First-principles data

Crystal & Symmetry & Case & Method & Remark & Result \\
\hline
BeZn$_2$Te$_3$ & P3m1 & (11$\bar{2}$0) surface, thickness t = 8.4 Å & r²SCAN & - & computed smallest direct gap 2.632 eV \\
La2Sc2Ge2N & I4/mmm & (100) surface, 6.5 Å film & PET-OMat-S (machine-learned potential) & - & surface energy 1.12 J/m² \\
CuInSnTe$_4$ & I$\bar{4}$ & - & revM06 & - & computed band gap 2.61 eV \\
NbFe4Rh & F-43m & Mn substituting for Nb, 1 in 4 & HSE & doubtful & substitution energy 0.18 eV \\
MoP$_2$ (molybdenum diphosphide) & Cmc2$_1$ & (1 0 0) surface, thickness t = 4.7 Å & HSE & - & work function 4.31 eV \\
BSe & R3m & - & rVV10 & - & volume 16.7 Å³ per atom \\
niobium gallium carbide MAX phase & - & - & revTPSS & - & density of states within about 0.4 eV of the Fermi level 0.398 states/eV per atom \\
MgZnO2 & P-4m2 & (100) surface, 11.3 Å film & LDA & - & ionization energy 5.82 eV \\